First-principles data

Compound	Space group	Theory	Atomic volume [Å3/atom]
orthorhombic In₂Ga₃Sb₅	Imm2, No. 44	PET-OMat-S (machine-learned potential)	33